Calculated properties

hydrogenated amorphous silicon carbonitride (SiCN:H) with 39% H (modelled as Si36N22C28H54), reaction Si-N + HF → Si-F + H-N of one molecule with one Si-N bond, lowest found in a search over such bonds; rev-vdW-DF2 on r2SCAN+rVV10 geometries (remark: barely checked against measurements; the glass is a bond-switching model; probably about 0.2 eV too low, to judge by coupled cluster on molecules; the molecule may have easier ways to react); ETS (vs. free gas + empty glass): -0.33 eV
an O vacancy holding two H in amorphous In-Ga-Zn oxide (In:Ga:Zn = 4:1:1), mean over sites; HISS (remark: a learned potential made the glass; not checked against measurements); Ec − ε(0/2+): -0.54 eV; trap depth below EC of the (+2/0) level, after any downhill migration hop in each charge state: -0.56 eV
F/α-cristobalite SiO2(101) at a coverage of 4.9 nm⁻², etch step (*O)SiF3 + H(g) → *OH + SiF3(g) (H• breaking the last Si-O back bond, from the O side; once the site has reacted with 2 HF), 1.63 nm² cell; RPBE//r2SCAN+rVV10 (remark: r2SCAN+rVV10 missed its lab check on barriers; a lower path may exist; semilocal DFT tends to lower or remove radicals' barriers); forward barrier from the adsorbed state: 1.34 eV; saddle-point energy relative to the separated-reactant asymptote: 1.44 eV; reverse barrier from the adsorbed products: 1.11 eV; overall energy barrier (largest increase from any state to a subsequent one, including desorption): 1.44 eV
argutite (GeO2), fluorine on the oxygen site, charge +1; r2SCAN; on-site force constant of F along the softest direction: 5.4 eV/Å²; F self-force constant in the principal direction of intermediate stiffness: 8.4 eV/Å²; on-site force constant of F along the stiffest direction: 13.7 eV/Å²
the gas-phase dissociative ionization e⁻ + SeMe → Se⁺ + CH3 + 2 e⁻; B2GP-PLYP-D3(BJ)//ωB97X-D3(BJ) (remark: not checked against measurements); 0 K thermochemical limit for the reaction: 12.23 eV
O at the Σ11 (113)[1-10] symmetric tilt grain boundary in fcc Rh, interstitial, 1.19 solute atoms per nm²; LAK + Landauer transport (remark: the same calculation in r2SCAN missed its lab check on pure metals' clean boundaries; may not be converged); additional specific resistance due to the solute: 0.048 fΩ m²; area-specific resistance: 0.234 fΩ m²; electron reflection coefficient R (mean): 35.8 %; Landauer conductance per unit cross-sectional area: 1.527 ×10¹⁵ S/m²
low-density amorphous structure of InGaZnO4 at 5.24 grams per cubic centimetre, O atom (neighbours Zn at 1.92 Å (which has 4 O), Zn at 2.00 Å (4 O), In at 2.21 Å (5 O), In at 2.23 Å (6 O)), defect-free, quenched sample 5; LAK ΔSCF on r2SCAN geometries (remark: not checked against measurements; a learned potential made the glass); XPS chemical shift ΔEb of the O 1s level relative to its mean in the defect-free film: -0.43 eV
amorphous In-Ga-Zn oxide (In:Ga:Zn = 4:2:3), In atom (bonded to 6 O; 2.21 Å from the defect) at an O vacancy (charge +2; the missing O was bonded to 2 In, 1 Ga and 1 Zn; nearest metals Zn at 2.0 Å, In at 2.2 Å, Ga at 2.3 Å, In at 2.6 Å and Zn at 3.1 Å); r2SCAN (remark: not checked against measurements; a learned potential made the glass; without the cell's charged background, about 0.2 eV higher per unit of positive charge; with the core hole its sign may differ); initial-state In 1s core-level shift (CLS) from the mean In binding energy in the defect-free film: 0.08 eV; initial-state chemical shift of the In 1s XPS binding energy from the same atom's defect-free value: 0.34 eV
gas-phase reaction BMe3(CO) → BMe3 + CO; PBE0-D3(BJ) (remark: this method missed its lab check); DH_298 (bond dissociation enthalpy): 32.7 kJ mol⁻¹; ΔrS(298 K, 1 bar): 165 J/(mol K)
amorphous Al2O3 surface bearing 7.2 OH groups per nm², reaction Mo(CO)6 → Mo(CO)5* + CO at a full inhibitor layer of trichloro(propyl)silane (bound by Si(nPr)Cl3 + H* → SiC3H7Cl2* + HCl; 2.7 per nm²), less one molecule per cell,, 1.11 nm² cell; optB88-vdW//r2SCAN+rVV10 (remark: not checked against measurements; an unconfirmed saddle; one patch of a glass that a learned potential made; the slab has a lower form); ΔE‡ relative to the separated reactants: 0.50 eV; activation energy Ea referenced to the adsorbed state: 1.54 eV
polar orthorhombic (Pca2_1) HfO2, Al on 6.25% of cation sites, Sc on 6.25% of cation sites, compensating O vacancies on 3.12% of O sites, stress-free, one quasi-random Hf28Al2Sc2O62 cell, single domain, axis 1 the long one and 3 along the polarization as counted from fluorite; r2SCAN (remark: not checked against measurements; uncertain, as one strain is very soft); piezoelectric coefficient d31: 7.7 pm/V; piezoelectric coefficient d32: -14.1 pm/V; piezoelectric coefficient d15: -13.1 pm/V; piezoelectric coefficient d24: 63.1 pm/V
adsorbed AlF on Mo(321); detailed balance with unit sticking on RPBE//rev-vdW-DF2 (remark: the same calculation in rev-vdW-DF2 missed its lab check on binding energies); log₁₀ of the desorption rate coefficient in s⁻¹ at 200 °C: -13.1; log₁₀ of the desorption rate coefficient in s⁻¹ at 300 °C: -8.2; log₁₀ of the desorption rate coefficient in s⁻¹ at 400 °C: -4.7
InCa2N (Cmcm, No. 63), r2SCAN structure, axes a < c < b; HSE06; G/A (ballistic) across (111): 0.279 ×10¹⁵ S/m²
a-Si3N4 surface at coverages of 4.3 nm⁻² for NH2 and 4.3 nm⁻² for NH, surface N atom (bonded to 2 H and Si, and to Hf of the adsorbate; donating 2 H bonds to N; 0.8 Å below the adsorbate-free surface's top heavy atom) beside intact adsorbed Hf(NMe2)4, coverage 0.86 per nm²; r2SCAN on r2SCAN+rVV10 geometries (remark: one small patch, and a learned potential made the glass; the surface is metastable, as it has a lower form; a bond of the surface opens); ground-state partial charge on N from Bader analysis: -1.74 e; final-state Bader charge of N, including the core-hole charge: -1.50 e
diamond cubic Si, zinc at a substitutional site adjacent to zinc at a substitutional site, charge 0, spin 1, about D3d symmetry, nucleus: Si with 4 Si at 2.36 Å, 3.83 Å from the atom with the most spin, mean of 6 alike; HSE06 (remark: the ground state is unsure; probably depends on the cell's size; the isotropic part lacks core polarization); ²⁹Si HFC Axx (principal value of smallest magnitude): -0.56 MHz; intermediate-magnitude principal value of the ²⁹Si hyperfine tensor: -0.70 MHz; largest-magnitude principal value of the ²⁹Si hyperfine tensor: -4.15 MHz
Sb substituting for one Al atom at a depth of 4.9 Å in Al/Sc-terminated Al3Sc(111); r2SCAN+rVV10 on rescaled rev-vdW-DF2 geometries (remark: the same calculation in rev-vdW-DF2 missed its lab check on pure metals); E_subst for Sb replacing Al, with μ(Sb) = E(SbH3, gas) − (3/2)E(H2, gas) and μ(Al) = E(solid Al) per atom: -0.90 eV
amorphous In-Ga-Zn oxide (In:Ga:Zn = 2:1:3), O atom (bonded to 4 In; 3.93 Å from the defect) at an O vacancy (charge 0; the missing O was bonded to 1 In, 1 Ga and 2 Zn; nearest metals Ga at 1.7 Å, In at 1.9 Å, Zn at 2.0 Å, Zn at 2.6 Å and Ga at 2.8 Å); LAK on r2SCAN geometries (remark: such values missed their lab check; a learned potential made the glass; it may ionize in a larger cell); oxygen-17 quadrupolar coupling C_Q: -1.28 MHz
amorphous In-Ga-Zn oxide (In:Ga:Zn = 1:3:6), Zn atom (bonded to 4 O; 3.90 Å from the defect) at an O vacancy (charge +2; the missing O was bonded to 1 Ga and 3 Zn; nearest metals Ga at 2.1 Å, Zn at 2.4 Å, Zn at 2.4 Å, Zn at 2.6 Å and Zn at 2.9 Å); r2SCAN (remark: not checked against measurements; a learned potential made the glass; includes a lasting rearrangement of the glass; without the cell's charged background, about 0.2 eV higher per unit of positive charge; with the core hole its sign may differ); initial-state Zn 1s core-level shift (CLS) from the mean Zn binding energy in the defect-free film: -0.03 eV; initial-state chemical shift of the Zn 1s XPS binding energy from the same atom's defect-free value: -0.19 eV
amorphous In-Zn mixed oxide with a molar In-to-Zn ratio of 1:1, O atom (bonded to 3 In; to 3 In and 1 Zn without the defect; 2.42 Å from the defect) at an O vacancy (charge +2; the missing O was bonded to 4 In; nearest metals In at 2.1 Å, In at 2.3 Å, In at 2.3 Å, In at 2.6 Å and Zn at 3.0 Å); LAK on r2SCAN geometries (remark: such values missed their lab check; a learned potential made the glass); oxygen-17 quadrupolar coupling C_Q: 3.92 MHz
adsorbed Ti atom on Si/Ti-terminated Ti5Si3(10-11) (Mn5Si3 type), ideal cut, lowest-energy termination; PBEsol (remark: the same calculation in r2SCAN missed its lab check on pure metals' adatoms; uses lower magnetic states in which it wasn't relaxed; the path runs obliquely to this direction); Em (∥ [010]): 1.32 eV; Q∥ (E_f + Em) for diffusion parallel to [010], stoichiometric crystal at 300 °C: 1.48 eV; migration barrier across [010]: 1.32 eV; E_f + Em, diffusion ⊥ [010], stoichiometric, 300 °C: 1.48 eV
clean RuAl(110), N atom (bonded to 2 C and Hf) of intact adsorbed HfCp(NMe2)3, coverage 1.00 per nm²; RPBE ΔSCF on r2SCAN+rVV10 geometries (remark: its lab check passed, but had no case like this; partly dissociated, with a bond stretched by over 18%; at best metastable, as a reacted form is lower; the hole is probably overscreened in this small cell; a charge-transfer final state, so the main line may lie higher); binding energy Eb of the nitrogen 1s level with respect to the Fermi energy after calibration to one experimental line: 397.89 eV
amorphous TiO2 surface bearing 4.1 OH groups per nm², reaction [C5H5N]H* + HfCl4 → [C5H5N]HfCl3* + HCl at a full inhibitor layer of pyridine (bound by pyridine + H* → C5H6N*; 1.4 per nm²), less one molecule per cell,, 1.46 nm² cell; ωB97M-V//r2SCAN+rVV10 (remark: not checked against measurements; one patch of a glass that a learned potential made); ΔE‡ relative to the separated reactants: 0.49 eV; activation energy Ea referenced to the adsorbed state: 3.02 eV; reaction energy between isolated reactants and isolated products: -0.27 eV
amorphous multicomponent oxide with In, Ga and Zn cations in a mole ratio of 3:1:2, In atom (bonded to 5 O at 2.09 to 2.26 Å), defect-free, quenched sample 6; r2SCAN (remark: such values missed their lab check, which had only other elements; a learned potential made the glass); quadrupole coupling constant C_Q of ¹¹⁵In: -233 MHz; η (EFG): 0.54
fluorinated monoclinic HfO2(-111), with 18.3 F per nm², top Hf atom (originally bonded to already come out onto the surface, 6.3 Å from its site, and has 6 F) carrying 3 H (the surface has 3 F fewer), in a rebuilt form of the surface, 1.31 nm² cell; r2SCAN+rVV10 (remark: the surface has many rebuilt forms, and lower ones may exist; the surface is metastable, as it has a lower form); atoms-in-molecules (AIM) Bader charge of Hf: 2.66 e; Q_Bader(ligands, total): -1.68 e; outward shift of the Hf atom: -1.38 Å; shortest hafnium–surface bond length: 2.12 Å; number of remaining Hf–surface bonds: 2
gaseous SnCl(OH), name: chloro(hydroxo)tin; binary-encounter-Bethe (BEB) theory on Hartree-Fock orbitals with an ωB97M-V threshold (remark: not checked against measurements); Maxwellian electron-impact ionization rate coefficient at Te = 2 eV: 2.1e-16 m³/s; Maxwellian electron-impact ionization rate coefficient at Te = 3 eV: 1.8e-15 m³/s; Maxwellian electron-impact ionization rate coefficient at Te = 5 eV: 1.2e-14 m³/s; Maxwellian electron-impact ionization rate coefficient at Te = 10 eV: 6.3e-14 m³/s
bare Pt(111) following bromine adsorption, 3.7 × 10¹⁴ cm⁻² Br added, 0.80 nm² cell; r2SCAN+rVV10 (remark: r2SCAN+rVV10's magnetism here may be an artefact); number of back bonds broken in the simulation cell: 0.0
clean NiAl(110), Ga atom (in C2H6Ga; bonded to 2 C, and to 2 Ni of the surface) of reacted GaMe3 (split into C2H6Ga (on Ni) and CH3 (on Al and Ni)), coverage 1.08 per nm²; r2SCAN on r2SCAN+rVV10 geometries (remark: other products may be lower); ground-state partial charge on Ga from Bader analysis: 0.78 e; final-state Bader charge of Ga, including the core-hole charge: 0.69 e; screening electrons gained by the adsorbate with the core hole (Bader count, which overstates charge transfer): 1.00
CH2F2 adsorbed on bare W(110), coverage 0.88 per nm², intact; r2SCAN+rVV10; sum of the net atomic Bader charges over the adsorbate: -0.06 e; work function change upon adsorption: -0.74 eV
the aqueous oxidation of the Ge-Si bond of Ge(SiH3)(OH)2-SiH3 (a cluster model of SiGe) by HOCl, 3 further explicit waters, etchant at 1 mol/L, multistep oxidation; B3LYP-D4/C-PCM (remark: this method missed its lab check; ωB97M-V's barriers for Ge and SiGe are far above those from measured etch rates); free energy difference at 25 °C between the two points that fix the ωB97M-V barrier (upper minus lower): 53.0 kJ mol⁻¹
second transition state in the aqueous cleavage of the Si-O bond of Si(OH)2-O in the ring Si(OH)2O(Si(OH)2O) (a cluster model of strained SiO2) by water, 3 further explicit waters, in pure water, associative path; at this point: H transfer; B3LYP-D4/C-PCM; internuclear distance of the scissile Si–O bond to the leaving group: 1.833 Å; abs(ν_imag): 551 cm⁻¹
wurtzite AlN (P63mc), Sc on Al's site next to interstitial H, charge -1, Cs symmetry, atom: the defect's H, with 2 Al and 1 Sc as neighbours; r2SCAN; largest principal self-force constant with all other atoms frozen: 11.4 eV/Å²; second-largest eigenvalue of the single-atom Hessian (all other atoms frozen): 8.65 eV/Å²; on-site force constant along the softest direction (all other atoms fixed): 5.99 eV/Å²; harmonic zero-point energy difference (H minus D): 82 meV
clean (111) surface of germanium in its 2×2 adatom reconstruction, reaction BH3(g) → BH2* + H* (dissociative adsorption; BH2 goes to the Ge rest atom and H to the Ge adatom) at an adatom and the nearest rest atom (bare Ge and bare Ge), 1.66 nm² cell; r2SCAN+rVV10 (remark: other bonds change too); new B-Ge bond length in the product: 2.01 Å; new H-Ge bond length in the product: 1.55 Å